Mg₇Ga in P6̄m2; PET-MAD-S 1.6 (machine-learned potential); enthalpy of formation -0.02 eV/atom
Cd₂SnS₂Te in P3m1; vdW-DF-cx; enthalpy of formation -0.37 eV/atom
Ag₂LaZn₃ in P6/mmm; r2SCAN-L; enthalpy of formation -0.28 eV/atom
VOsPt₂ in P4/mmm; PET-OMat-S (machine-learned potential); enthalpy of formation -0.30 eV/atom